Calculated properties

Within GGA-PBE, InBi (P4/nmm) (remark: doubtful) is found to have a density of states within about 0.2 eV of the Fermi level of 0.277 states/eV per atom.